{"formula": "amorphous HfO2 with 6.7 OH per nm²", "case": "reaction O-Hf(C5H5)(NMe2)2* + H2O → O-Hf(C5H5)(NMe2)(OH)* + HNMe2 (co-reactant's ligand exchange; following O-H* + HfCp(NMe2)3 → O-Hf(C5H5)(NMe2)2* + HNMe2; the grafted Hf is bonded to one O and one OH of the surface), 1.19 nm² cell", "xc": "r2SCAN+rVV10", "remark": "one patch of a glass that a learned potential made", "Bader charge of the reacting N atom at the transition state [e]": -1.24, "Bader charge of the reacting O atom at the transition state [e]": -1.24, "Bader charge of the reacting H atom at the transition state [e]": 0.62}
{"formula": "H-covered InN(000-1)", "case": "reaction InCH3(g) + H* → InH(CH3)* (insertion in a surface bond) at a surface N atom, H on three top atoms in four, 1.30 nm² cell", "xc": "r2SCAN+rVV10", "Bader charge of the reacting N atom at the transition state [e]": -1.42, "Bader charge of the reacting H atom at the transition state [e]": -0.10, "Bader charge of the reacting In atom at the transition state [e]": 0.99}
{"formula": "GaN (000-1) surface, 2×2, Ga adatoms, otherwise adsorbate-free", "case": "reaction B(C2H5)3(g) → B(C2H5)2* + C2H5* (dissociative adsorption; B(C2H5)2 goes to the N rest atom and C2H5 to the Ga adatom) at an adatom and the nearest rest atom (bare Ga and bare N), surface cell area 1.05 nm²", "xc": "r2SCAN+rVV10", "Bader charge of the reacting N atom at the transition state [e]": -1.75, "Bader charge of the reacting Ga atom at the transition state [e]": 1.46, "Bader charge of the reacting B atom at the transition state [e]": 1.92, "Bader charge of the reacting C atom at the transition state [e]": -0.52}
{"formula": "OH-terminated SiO2(101) (α-cristobalite, single silanols, 4.9 OH nm⁻²)", "case": "etch step (*NH)SiF2(CH3) + HCl(g) → *NH2 + SiClF2(CH3)(g) (HCl breaking the last Si-N back bond), 1.63 nm² supercell", "xc": "r2SCAN+rVV10", "remark": "the saddle covers only a later part of the step; charges from the smooth valence density", "Bader charge of the reacting N atom at the transition state [e]": -1.71, "Bader charge of the reacting Si atom at the transition state [e]": 3.02, "Bader charge of the reacting Cl atom at the transition state [e]": -0.76, "Bader charge of the reacting H atom at the transition state [e]": 0.48}